Within RPBE//r2SCAN+rVV10, the reaction H2O(g) → O(surface) + H2(g) on 0.9 O/nm² adsorbed on the initially bare 4H-SiC (11$\bar{2}$0) surface (lateral cell area of 1.07 nm²) (remark: r2SCAN+rVV10 missed its lab check on metals; a rebuilt layer, which a real surface needn't reach; this coverage is unstable against its neighbours, or a lower structure was missed) is found to have a mean reaction energy (from zero up to this coverage) of -0.17 eV. The reaction H(surface) + HI(g) → I(surface) + H2(g) on Si(110):H (one H per top Si atom) after 7.2 nm⁻² of the H is displaced by I (lateral cell area of 1.25 nm²) was studied in rev-vdW-DF2//r2SCAN+rVV10 (remark: r2SCAN+rVV10 missed its lab check on metals; a rebuilt layer, which a real surface needn't reach), where its mean reaction energy (from zero up to this coverage) equals -0.65 eV and its mean reaction energy (from 4.8 per nm² up to this coverage) equals -0.42 eV. The reaction H2S(g) → S(surface) + H2(g) on initially bare Ge(100), with buckled dimers (p(2×2)), after adsorbing 6.3 S per nm² (1.28 nm² cell) was studied in HSE06//r2SCAN+rVV10 (remark: r2SCAN+rVV10 missed its lab check on metals; a rebuilt layer, which a real surface needn't reach), where its mean reaction energy (from zero up to this coverage) equals -0.74 eV. The reaction I(g) → I(surface) on InP(110) surface carrying 1.4 adsorbed iodine atoms per nm², with no adsorbates beforehand (lateral cell area of 1.47 nm²) was studied in HSE06//r2SCAN+rVV10 (remark: r2SCAN+rVV10 missed its lab check on metals), where its mean reaction energy (from zero up to this coverage) equals -1.97 eV. The reaction 1/2 H2(g) → H(surface) on H-adsorbed Mo(100) (θ = 2.5 H/nm², initially adsorbate-free surface) (lateral cell area of 0.79 nm²) was studied in rev-vdW-DF2//r2SCAN+rVV10 (remark: r2SCAN+rVV10 missed its lab check; r2SCAN+rVV10's magnetism here may be an artefact), where its mean reaction energy (from zero up to this coverage) equals -0.74 eV and its mean reaction energy (from 1.3 per nm² up to this coverage) equals -0.75 eV. The reaction O(surface) + 2 HF(g) → 2 F(surface) + H2O(g) on initially bare rutile SnO2(110), after replacing 4.7 O per nm² by 2 F each (1.29 nm² cell) was studied in rev-vdW-DF2//r2SCAN+rVV10 (remark: not checked against measurements; sensitive to the slab's thickness), where its mean reaction energy (from zero up to this coverage) equals -1.47 eV and its mean reaction energy (from 3.1 per nm² up to this coverage) equals -1.13 eV. Within rev-vdW-DF2//r2SCAN+rVV10, the reaction HBr(g) → HBr(surface, split or whole) on pristine GaN(10$\bar{1}$0) after adsorption of 3.0 HBr/nm² (lateral cell area of 0.99 nm²) (remark: not checked against measurements) is found to have a mean reaction energy (from zero up to this coverage) of -3.07 eV and a mean reaction energy (from 2.0 per nm² up to this coverage) of -2.85 eV. The reaction NH3(g) → N(surface) + 3/2 H2(g) on rearranged form of bare C54-TiSi$_2$(001), after adsorbing 5.1 N per nm² (lateral cell area of 1.57 nm²) was studied in r2SCAN+rVV10 (remark: not checked against measurements; a rebuilt layer, which a real surface needn't reach), where its mean reaction energy (from zero up to this coverage) equals -0.70 eV. The reaction NH3(g) → N(surface) + 3/2 H2(g) on N-adsorbed W(110) (θ = 14.2 N/nm², initially adsorbate-free surface) (lateral cell area of 0.85 nm²) was studied in RPBE//r2SCAN+rVV10 (remark: r2SCAN+rVV10 missed its lab check; a rebuilt layer, which a real surface needn't reach), where its mean reaction energy (from zero up to this coverage) equals -0.12 eV. Within rev-vdW-DF2//r2SCAN+rVV10, the reaction O(surface) + 1/2 S2(g) → S(surface) + 1/2 O2(g) on initially bare rutile GeO2(110), after replacing 0.9 O per nm² by S (1.07 nm² cell) (remark: not checked against measurements; sensitive to the slab's thickness) is found to have a mean reaction energy (from zero up to this coverage) of 1.61 eV. The reaction N(g) → N(surface) on N-adsorbed Ru(10$\bar{1}$0) (θ = 8.7 N/nm², initially adsorbate-free surface) (lateral cell area of 0.92 nm²) was studied in r2SCAN+rVV10 (remark: this method missed its lab check; r2SCAN+rVV10's magnetism here may be an artefact), where its mean reaction energy (from zero up to this coverage) equals -5.49 eV. The reaction 1/2 I2(g) → I(surface) on I-covered CoSi$_2$(111), Si-Co-Si trilayer terminated (3.6 I per nm², starting from the bare surface) (lateral cell area of 1.10 nm²) was studied in rev-vdW-DF2//r2SCAN+rVV10 (remark: not checked against measurements), where its mean reaction energy (from zero up to this coverage) equals -1.44 eV and its mean reaction energy (from 0.9 per nm² up to this coverage) equals -1.44 eV. Within HSE06//r2SCAN+rVV10, the reaction H2O(g) → O(surface) + H2(g) on GaAs(110) surface carrying 2.2 adsorbed oxygen atoms per nm², with no adsorbates beforehand (lateral cell area of 1.35 nm²) (remark: r2SCAN+rVV10 missed its lab check on metals; a rebuilt layer, which a real surface needn't reach) is found to have a mean reaction energy (from zero up to this coverage) of 0.26 eV. The reaction 1/2 F2(g) → F(surface) on initially bare Rh(111), after adsorbing 5.4 F per nm² (0.75 nm² cell) was studied in RPBE//r2SCAN+rVV10 (remark: r2SCAN+rVV10 missed its lab check; r2SCAN+rVV10's magnetism here may be an artefact), where its mean reaction energy (from zero up to this coverage) equals -2.17 eV and its mean reaction energy (from 4.0 per nm² up to this coverage) equals -2.01 eV. Within rev-vdW-DF2//r2SCAN+rVV10, the reaction O(surface) + 1/2 S2(g) → S(surface) + 1/2 O2(g) on initially bare α-MoO3(010), after replacing 1.5 O per nm² by S (lateral cell area of 1.29 nm²) (remark: not checked against measurements; the slab may be too thin) is found to have a mean reaction energy (from zero up to this coverage) of 1.50 eV. The reaction O(g) → O(surface) on O-adsorbed Ta(110) (θ = 1.1 O/nm², initially adsorbate-free surface) (lateral cell area of 0.92 nm²) was studied in r2SCAN+rVV10 (remark: this method missed its lab check), where its mean reaction energy (from zero up to this coverage) equals -8.18 eV.